According to DFT (r2SCAN), ordered Ga0.25Al0.75As (space group #156) has a net magnetic moment μ of 0.0 μ_B/atom.

At the strained cells' levels (r2SCAN, without spin-orbit coupling) level, AuCuSiTe3 (space group #4) (temperature: 600, bands: hse06, carriers: electrons, doping: 19) shows an electron DP constant of 6.2 eV.